Calculated properties

Crystal & Case & Method & Result \\
\hline
monoclinic (P21/c) ZrO2 with Tb on 18.8% of the cation sites and compensating vacancies on 4.69% of the O sites & stress-free, one quasi-random Zr26Tb6O61 cell & r2SCAN+rVV10 & mass density ρ 6.176 g cm⁻³; effective phonon frequency of the polar modes 333 cm^-1 \\
solid Ba2(C9H19N4)4 (C9H19N4 has SMILES CC(=CC(C)=NN(C)C)[N-]N(C)C) & molecular crystal, space group P-1, 1 formula unit per primitive cell & rev-vdW-DF2 & ρ_calc 1.443 g cm⁻³; lowest optical phonon frequency at q = 0 21 cm^-1 \\